DFT results

- H2S adsorbed on α-cristobalite SiO2(101) with 4.9 F per nm², coverage 0.61 per nm², intact: r2SCAN+rVV10 d_min(S_ads···Si_surf), nonbonded 3.80 Å, maximum change in S–H bond length upon adsorption 0.002 Å